How well do first-principles methods describe K3Mn2Cl7 (I4/mmm)?

Lattice constant c: experiment: 25.325 Å (K3Mn2Cl7 type, tetragonal, X-ray powder diffraction) | calculated: DFT-PBE 25.61 Å
Density: experiment: 2.47 g/cm³ (K3Mn2Cl7 type, tetragonal, X-ray density); 2.45 g/cm³ (K3Mn2Cl7 type, tetragonal, pycnometry) | calculated: DFT-PBE 2.403 g/cm³; r²SCAN+U 2.46 g/cm³; r²SCAN+U+rVV10 2.5 g/cm³
Lattice constant a: experiment: 5.027 Å (K3Mn2Cl7 type, tetragonal, X-ray powder diffraction) | calculated: DFT-PBE 5.063 Å